Computed values

Compound & System & Method & V/N_cation [Å³] \\
\hline
zinc blende AlN co-doped with 8.33% Sr and 8.33% Sn on the cation sites & stress-free, Al40Sr4Sn4N48 SQS supercell, one configuration & r2SCAN+rVV10 & 22.81 \\